{"formula": "RbGdTe4", "sg": "P4/nbm", "case": "Zr substituting for Gd, 1 in 4", "xc": "DFT (PBEsol)", "substitution energy E_sub [eV]": 1.43}
{"formula": "Mg2In9Bi", "sg": "P4/mmm", "case": "Ca dopant on a Mg site, on 1 of 4 sublattice sites", "xc": "mBEEF", "remark": "doubtful: it includes the strain energy of another functional's geometry", "substitution energy E_sub [eV]": -1.20}
{"formula": "Mo4GaSe8", "sg": "I-4m2", "case": "S dopant on a Se site (3-fold site), on 1 of 16 sublattice sites", "xc": "DFT (r2SCAN)", "remark": "doubtful: the cells may differ in a second way, such as a distortion that only some of them made, so their differences needn't come from the stated change", "substitution energy E_sub [eV]": -0.79}
{"formula": "Mg3Pd4In2", "sg": "P-3m1", "case": "Ga dopant on an In site, on 1 of 8 sublattice sites", "xc": "PET-OMat-S (machine-learned potential)", "substitution energy E_sub [eV]": -0.12}
{"formula": "Cu2HgGeSSe3", "sg": "Cm", "case": "Pt substituting for Cu, 1 in 8", "xc": "optB88-vdW", "remark": "doubtful: it includes the strain energy of another functional's geometry", "substitution energy E_sub [eV]": 1.33}
{"formula": "KHgC2N2I", "sg": "Cmcm", "case": "In dopant on a Hg site, on 1 of 6 sublattice sites", "xc": "DFT (LDA)", "remark": "doubtful: it includes the strain energy of another functional's geometry", "substitution energy E_sub [eV]": 0.94}
{"formula": "Te2Se", "sg": "R3m", "case": "P dopant on a Se site, on 1 of 16 sublattice sites", "xc": "HSE06+D3(BJ)", "remark": "doubtful: it includes the strain energy of another functional's geometry", "substitution energy E_sub [eV]": 1.37}
{"formula": "Li2In2STe3", "sg": "C2", "case": "I dopant on a Te site (site 1 of 2), on 1 of 12 sublattice sites", "xc": "r2SCAN+D3(BJ)-ATM", "remark": "doubtful: it includes the strain energy of another functional's geometry", "substitution energy E_sub [eV]": 0.59}
{"formula": "tantalum phosphide", "sg": "I4_1md", "case": "S dopant on a P site, on 1 of 18 sublattice sites", "xc": "r2SCAN-L", "remark": "doubtful: it includes the strain energy of another functional's geometry", "substitution energy E_sub [eV]": -0.07}
{"formula": "Ge3Si5", "sg": "P2/m", "case": "P dopant on a Si site (site 3 of 5), on 1 of 20 sublattice sites", "xc": "SevenNet-0 (machine-learned potential)", "substitution energy E_sub [eV]": -0.07}
{"formula": "BaPdZn2", "sg": "Cmcm", "case": "Ag dopant on a Pd site, on 1 of 8 sublattice sites", "xc": "hybrid DFT (HSE06)", "substitution energy E_sub [eV]": 1.34}
{"formula": "Ti2Mo4Si5", "sg": "C2/c", "case": "As dopant on a Si site (next to 6 Mo, 3 Si and 1 Ti), on 1 of 20 sublattice sites", "xc": "r2SCAN+SOC", "remark": "doubtful: it includes the strain energy of another functional's geometry", "substitution energy E_sub [eV]": 0.82}
{"formula": "BaCu2O2", "sg": "I4_1/amd", "case": "Br dopant on an O site, on 1 of 12 sublattice sites", "xc": "DFT (r2SCAN)", "substitution energy E_sub [eV]": 3.05}
{"formula": "PdPt3S4", "sg": "P42/m", "case": "P substituting for S, 1 in 16", "xc": "DFT (LDA)", "remark": "doubtful: it includes the strain energy of another functional's geometry", "substitution energy E_sub [eV]": 0.69}
{"formula": "hcp Fe", "sg": "P63/mmc", "case": "Nb substituting for Fe, 1 in 36", "xc": "DFT (PBEsol)", "remark": "doubtful: it relaxed to a cell whose proportions differ from the given one's by over 8%", "substitution energy E_sub [eV]": 0.77}
{"formula": "MgSb2P2O10", "sg": "P1", "case": "Ge dopant on a P site (site 1 of 2), on 1 of 6 sublattice sites", "xc": "optB88-vdW", "remark": "doubtful: it includes the strain energy of another functional's geometry", "substitution energy E_sub [eV]": 3.00}